First-principles data

DFT-LDA gives Sc1 Zr5 (space group Cm) (at 2 GPa) a density of states N(E) averaged over approximately E_F ± 0.2 eV of 0.801 states/eV per atom.